First-principles data

Task: estimate the r2SCAN+rVV10//rev-vdW-DF2 result for the reaction SiCl4* → SiCl3* + Cl* on Si-terminated MnP-type RhSi(011) (axes b < a < c) precovered with 20.2 Rh per nm² (1.58 nm² cell) (remark: the same calculation in rev-vdW-DF2 missed its lab check on clean surfaces' barriers; the saddle is mainly another motion than the bond's breaking).
Answer: barrier height from the adsorbed reactant to the transition state 0.17 eV and transition-state energy relative to the gas-phase reactant -0.91 eV

Q: What does hybrid DFT (HSE06) give for substitutional Ir on the Nb site (Ir$_{\mathrm{Nb}}$) in B-niobium pentoxide (space group C2/c)?
A: The shortest Ir–O separation, defect charge +1 is 1.79 angstrom, the Ir off-site displacement, q = +1 is 0.17 angstrom, the shortest Ir–O separation, defect charge 0 is 1.78 angstrom, the Ir off-site displacement, q = 0 is 0.19 angstrom, the shortest Ir–O separation, defect charge -1 is 1.90 angstrom and the Ir off-site displacement, q = -1 is 0.22 angstrom.